Computed values

With HSE06 ΔSCF on r²SCAN geometries, we obtain for Ta substituting for Ti (TaTi) in tetragonal strontium titanium oxide (#140) (charge +1, atom: Sr with 12 O at 2.65 to 2.89 Å, 3.4 Å from the defect) (remark: such values missed their lab check, which had only other elements) a Sr 3d core-electron binding energy shift (ΔCEBE) relative to the pristine lattice of 0.06 eV.